Calculated properties

- isolated hafnium adatom at an A step on Hf(0001): DFT-PBEsol energy at the step's foot relative to the terrace -1.144 eV
- a-InGaZnO4 cooled at a rate of 3 × 10¹² K/s, O atom (bonded to 2 In, 1 Ga and 1 Zn; 3.07 Å from the defect) at an O vacancy with one H 2.1 Å away (charge -1; as H on metal; the missing O was bonded to 2 In, 1 Ga and 1 Zn; the metals nearest to the vacant site are In at 1.3 Å, In at 2.1 Å, Ga at 2.3 Å, Zn at 2.7 Å and Ga at 3.4 Å): DFT-r2SCAN (remark: not checked against measurements; a learned potential made the glass; metals trap two of the electrons, and in HSE06 such forms are almost never as stable as charge +1; without the cell's charged background, about 0.2 eV higher per unit of positive charge; with the core hole its sign may differ) initial-state O 1s binding-energy shift (relative to its element's mean in the defect-free film) -0.15 eV, initial-state O 1s binding-energy shift (relative to the same atom without the defect) -0.12 eV
- Ta in Im-3m, no. 229, Zn hopping between interstitial positions: DFT-r2SCAN (remark: this method missed its lab check) energy of the highest saddle above the substitutional guest 3.63 eV
- amorphous In-Zn mixed oxide with a molar In-to-Zn ratio of 1:5, Zn atom (bonded to 4 O; 3.67 Å from the defect) at an O vacancy holding one H (charge +1; as H on metal; the missing O was bonded to 1 In and 3 Zn; nearest metals In at 2.0 Å, Zn at 2.1 Å, Zn at 2.3 Å, Zn at 3.1 Å and Zn at 3.2 Å): HSE06 on r2SCAN geometries (remark: such values missed their lab check; a learned potential made the glass) quadrupole coupling C_Q of ⁶⁷Zn 15.9 MHz
- OH-terminated amorphous SiO2 (4.1 OH nm⁻²), band of the scissor of CH2 bonded to C and N (mixed with the antisymmetric deformation of CH3 bonded to C; the higher in wavenumber of 2 such; one mode per cell) at the reacting site before the step O-H* + (O)2Hf(NEtMe)2* → (O)3Hf(NEtMe)* + HNEtMe (earlier: Hf(NEtMe)4 binds at O-H and loses NEtMe as HNEtMe, then the grafted group loses NEtMe as HNEtMe to another O-H), 1.5 nm² cell: r2SCAN+rVV10 (remark: such values missed their lab check in r2SCAN+rVV10; one small patch, and a learned potential made the glass) harmonic wavenumber 1506 cm-1
- an antiparallel bilayer of MgBr2 on ZrSe2 in AbC BaC stacking, sites lettered from the bottom, anions in capitals, strained to a common lattice: rev-vdW-DF2 with spin-orbit coupling (remark: not checked against measurements) valence band maximum relative to the vacuum above (at Γ) -5.551 eV, share of the valence band maximum on layer 1 from the bottom 100 %, share of the valence band maximum on layer 2 from the bottom 0.00 %, conduction band minimum relative to the vacuum above (at M) -5.227 eV, share of the conduction band minimum on layer 1 from the bottom 100 %, share of the conduction band minimum on layer 2 from the bottom 0.00 %
- MoH(O)2Cl + SiH4 → MoH2(O)2 + SiH3Cl (gas-phase ligand exchange): ωB97M-V//ωB97X-D3(BJ) (remark: not checked against measurements) activation enthalpy at 298 K (from separated reactants, singlet path) 82.8 kJ/mol
- amorphous In-Ga mixed oxide with a molar In-to-Ga ratio of 1:2, Ga atom (bonded to 5 O; 3.26 Å from the defect) at interstitial H (charge -1; as a hydroxyl; nearest metals Ga at 2.5 Å, Ga at 2.6 Å, In at 2.9 Å, In at 3.1 Å and Ga at 3.3 Å): DFT-r2SCAN (remark: not checked against measurements; a learned potential made the glass; it may ionize in a larger cell; metals trap two of the electrons, and in HSE06 such forms are almost never as stable as charge +1; without the cell's charged background, about 0.2 eV higher per unit of positive charge; with the core hole its sign may differ) initial-state Ga 1s binding-energy shift (relative to its element's mean in the defect-free film) 0.33 eV, initial-state Ga 1s binding-energy shift (relative to the same atom without the defect) 0.14 eV
- LaCl3(10-10), reaction La(N2H4)2* + 3 Cl* → La vacancy + LaCl3(N2H4)2(g) at a top La atom (originally bonded to 8 Cl), 1.96 nm² cell: RPBE//r2SCAN+rVV10 (remark: not checked against measurements; a state may be metastable) desorption energy of the etch product 1.39 eV
- β-Si3N4(10-10) after adsorption of 1.5 hydrogen atoms per nm² on the clean surface, reaction H(g) → H(surface), 1.32 nm² cell: RPBE//r2SCAN+rVV10 (remark: not checked against measurements) mean reaction energy (from zero up to this coverage) -3.73 eV
- bare hexagonal La2O3(0001) surface, surface O atom (bonded to 4 La; 0.6 Å below the adsorbate-free surface's top heavy atom) beside intact adsorbed pyridine, coverage 0.83 per nm²: r2SCAN ΔSCF on r2SCAN+rVV10 geometries (remark: its lab check passed, but had no case like this; the substrate's O line converged slowly; a little less sure, as it converged slowly) core-level O 1s binding-energy shift (relative to the substrate's own line) -0.15 eV, final-state (screening) part of the O 1s shift (relative to the substrate's own line) 0.05 eV
- an O vacancy with 2 Y in place of 2 Hf beside it near the interface of monoclinic HfO2(001) on amorphous SiO2, 0.2 Å into the monoclinic HfO2 from interface 1: TASK (remark: one site in one model; a metastable level in HSE06; the same calculation in HSE06 missed its lab check) transition level above valence band of monoclinic HfO2 (-1/-2) 3.00 eV
- InAl3As4 in P-43m, no. 215, Pt_In center, an ordered alloy: DD-RSH-CAM emission width at 300 K (hole capture at charge -1) 0.29 eV
- amorphous In-Zn oxide (In:Zn = 2:1), 12 O atoms (those within 4 Å of the defect) at interstitial H (charge -1; as H on metal; nearest metals Zn at 1.6 Å, Zn at 2.2 Å, Zn at 2.7 Å, In at 2.8 Å and Zn at 3.0 Å): DFT-r2SCAN (remark: not checked against measurements; a learned potential made the glass; usually not the lowest form at this charge; includes a lasting rearrangement of the glass; without the cell's charged background, about 0.2 eV higher per unit of positive charge) mean initial-state O 1s binding-energy shift (relative to the same atoms without the defect) -0.05 eV
- Mg interstitial in a-W36Si14N50, relaxed from the largest voids, mean over sites: RPBE on r2SCAN geometries (remark: the same calculation in r2SCAN missed its lab check; a learned potential made the glass; other atoms move most in some hops; some hops don't start from their lowest state; single hops understate the barrier to diffusion) barrier of the easiest single hop 1.07 eV, solution energy at the easiest hop's saddle (against bulk Mg) -0.09 eV
- Pd transport along the (10-12)/[1-210] symmetric tilt grain boundary in hexagonal close-packed Ru: DFT-r2SCAN (remark: this method missed its lab check) energy of the substitutional Pd above the most stable state of Pd there 0.00 eV, energy of the pair of substitutional Pd and a vacancy on Ru sites above the most stable state of Pd there 1.20 eV
- Ge dangling bond backed by two Si and one Ge near the interface of SiO2 on relaxed Si0.5Ge0.5(001), 0.5 Å into the Si0.5Ge0.5 from interface 2, total charge 0, reaction: Ge• + NH3 → Ge-NH2 + H: HISS + transition-state theory with a kT/h prefactor (remark: one path at one site in one model; the bonds that change differ from those named; the released atom ends up bonded, not free; not checked against measurements) log10 of the zero-point-corrected reverse rate per second (at 125 °C) 6.2, log10 of the zero-point-corrected reverse rate per second (at 400 °C) 9.1
- F-modified Al(110) (17.8 F nm⁻² added to the bare surface), recoil ejection of F from the surface, kick along the outward normal to the F atom, which has 2 F-Al bonds to the surface and is outermost, 0.90 nm² cell at 0 K: DFT-r2SCAN mean length of its F-Al bonds to the surface (before the kick) 1.82 Å, Bader charge of the kicked F (before the kick) -0.85 e, mean Bader charge of the Al bonded to it (before the kick) 2.56 e
- extra O atom at an interstitial site near the amorphous Al2O3/amorphous In3GaZn2O8 interface, 2.2 Å into the amorphous Al2O3 from interface 1, bonded to 1 Al + 1 In + 1 O at charge +2, bonded to 2 Al + 1 In at charge -2: DFT-HSE06 (remark: one site in one model) net spin moment (charge state 0) 0.00 μB, length of the O atom's shortest bond, to O (charge state 0) 1.460 Å, intrinsic atomic orbital (IAO) charge of the O atom (charge state 0) -0.46 e
- diamond cubic Si in Fd-3m, Sn on Si's site next to Te on Si's site, in its lowest form at each charge: DD-r2SCAN relaxation volume (charge +1, Fermi level at the valence band top) 23.6 Å³, relaxation volume (charge +1, Fermi level at the conduction band bottom) 20.9 Å³, slope of the formation energy with tensile biaxial strain in the (001) plane (charge +1, Fermi level at the valence band top) -185 meV/%, slope of the formation energy with tensile strain under uniaxial stress along [110] (charge +1, Fermi level at the valence band top, minimum over orientations) -105 meV/%, slope of the formation energy with tensile strain under uniaxial stress along [110] (charge +1, Fermi level at the valence band top, maximum over orientations) -68 meV/%
- perovskite-phase KNbO3, (111) film at -2% biaxial strain, space group R3m, pseudocubic axes a ≤ b ≤ c: PBEsol on r2SCAN+rVV10 geometries (remark: not checked against measurements) mean Born effective charge of K along a 1.16 e, mean Born effective charge of K along b 1.16 e, mean Born effective charge of K along c 1.16 e, mean Born effective charge of Nb along a 8.28 e, mean Born effective charge of Nb along b 8.28 e, mean Born effective charge of Nb along c 8.28 e
- non-polar orthorhombic (Pbcn) HfO2 with Y on 6.25% of the cation sites and compensating vacancies on 1.56% of the O sites, clamped to the polar phase's (111) plane at +3% biaxial strain, in its own lowest orientation, one quasi-random Hf30Y2O63 cell: r2SCAN+rVV10 mean Bader charge of Y 2.25 e, mean Bader charge of Hf 2.73 e, mean Bader charge of O -1.37 e
- Mo-N bond breaking at the oxidized surface of molybdenum nitride (modeled by the cluster MoO2(OH)-NHMoO2OH) by an aqueous F⁻ etchant, 3 further explicit waters, etchant at 1 mol/L, a path on which the metal first binds the new group: r2SCAN-D4/SMD//B3LYP-D4 (remark: this method missed its lab check; includes the metal's uptake of water; the metal may hold too few waters; forms with a further bridge, which can be much lower, were left out) Gibbs energy of the reactant complex relative to the separated reactants (25 °C) -31.7 kJ/mol, Gibbs energy of the first transition state relative to the separated reactants (Mo-F forms and H transfer, 25 °C) -34.1 kJ/mol, Gibbs energy of the intermediate relative to the separated reactants (with the bond whole and a new group other than water on the metal, 25 °C) -64.2 kJ/mol, Gibbs energy of the second transition state relative to the separated reactants (Mo-N breaks, 25 °C) -48.2 kJ/mol, Gibbs energy of the product complex relative to the separated reactants (25 °C) -107.3 kJ/mol
- insertion reaction SiH(CH3)3 + SiHCl → CH3SiH(CH3)SiHClCH3 in the gas phase: PW6B95-D3(BJ)//ωB97X-D3(BJ) reaction enthalpy at 298 K -192.4 kJ/mol
- migration of Ru along a Σ3 [1-10](111) symmetric tilt grain boundary in fcc-Cu: DFT-r2SCAN (remark: this method missed its lab check) activation energy including any defect formation (along [1-10]) 2.32 eV, activation energy including any defect formation (along [11-2]) 2.32 eV, activation energy in the easiest direction minus the bulk's -0.08 eV, activation energy in the easiest direction minus the bulk's, plus the segregation energy -0.05 eV
- GaP, Ga-vacancy-assisted migration of Ga-site Y, path: the lowest for long-range travel, charge -3: DFT-HSE06 (remark: not checked against measurements) lowest principal value of the saddle's elastic dipole less the ground state's orientation average (positive if it expands the crystal) -7.0 eV, middle principal value of the saddle's elastic dipole less the ground state's orientation average (positive if it expands the crystal) 2.9 eV, highest principal value of the saddle's elastic dipole less the ground state's orientation average (positive if it expands the crystal) 4.9 eV
- Cu(P(CH3)3)Cp adsorbed on Al-terminated θ-CuAl2(001) precovered with 21.9 Cu per nm², 1.83 nm² cell: RPBE//rev-vdW-DF2 (remark: the same calculation in rev-vdW-DF2 missed its lab check on clean surfaces; the layer has a lower arrangement that the search missed; the layer is metastable) formation energy (against Cu(P(CH3)3)Cp(g)) -0.81 eV, change in adsorption energy from the clean surface (positive if weaker) -0.34 eV
- amorphous In-Ga-Zn oxide (In:Ga:Zn = 3:1:2), O atom (neighbours Zn at 1.92 Å (which has 4 O), In at 2.03 Å (5 O), In at 2.11 Å (6 O)), defect-free, quenched sample 6, 1 eV broadening, energy scale calibrated to ZnO's measured peak: LAK with a full core hole on r2SCAN geometries (remark: such values missed their lab check; a learned potential made the glass) onset of the O K-edge absorption (where the cross-section reaches 0.25 Mb) 531.43 eV, centroid of the O K-edge absorption (over 528 to 548 eV) 538.12 eV, peak energy of the O K-edge absorption (1st of 3 peaks) 533.7 eV, peak energy of the O K-edge absorption (2nd of 3 peaks) 536.2 eV, peak energy of the O K-edge absorption (3rd of 3 peaks) 546.5 eV
- aqueous-phase process [Cr(H2O)6]³⁺ + C2H4O7P2⁴⁻ → [Cr(C2H5O7P2)(OH)(H2O)3]⁻ + 2 H2O, ligand, in any protonation state: 1-hydroxyethane-1,1-diphosphonate: r2SCAN-D4/SMD//B3LYP-D4 with no outer waters (remark: the same calculation in ωB97M-V/SMD missed its lab check; the method's mean absolute error on like measurements is 10.1 log units) log10 of the binding constant at 25 °C 54.9
- C-type Y2O3, N_O–V_Y center, charge 0, spin 1, on the Y site with 6 O at a mean 2.28 Å, about C1 symmetry: DD-PBE0 on HSE06 geometries (remark: such values missed their lab check; not corrected for spin contamination) zero-field splitting D (spin-spin part only) 38030 MHz, size of the zero-field splitting E (spin-spin part only) 212 MHz
- polar orthorhombic (Pca21) HfO2 with N on 1.56% of the anion sites and H on 1.56% of the anion sites, stress-free, Hf32O62NH cell: DFT (LDA) (remark: not checked against measurements) lattice constant a 5.179 Å, lattice constant b 4.977 Å, lattice constant c 5.004 Å
- 4H-SiC (11-20), clean, surface Si atom (bonded to 3 C, and to S of the adsorbate; 0.1 Å below the adsorbate-free surface's top heavy atom) beside intact adsorbed EtSH, coverage 0.93 per nm²: r2SCAN ΔSCF on r2SCAN+rVV10 geometries (remark: its lab check passed, but had no case like this; at best metastable, as a reacted form is lower) core-level Si 2p3/2 binding energy (from the vacuum level of the adsorbate-free surface, calibrated to one measured line) 105.65 eV, core-level Si 2p3/2 binding-energy shift (relative to the substrate's own line) 0.11 eV, initial-state part of the Si 2p3/2 shift (relative to the substrate's own line) 0.03 eV, final-state (screening) part of the Si 2p3/2 shift (relative to the substrate's own line) 0.08 eV